DFT results

formula & space group & theory & result \\
\hline
SrAs₃ & C2/m, monoclinic & r²SCAN + SOC & valence-band spin-splitting energy 0.00 meV; valence-band spin-splitting constant 0.00 eV Å; spin-splitting energy ΔE (CB) 0.00 meV; linear spin-splitting coefficient of the conduction band 0.00 eV Å \\
Ba₄AgP & P4/mmm, tetragonal & r²SCAN & reflectance dip wavelength 660 nm; reflectance R(λ_dip) 18 % \\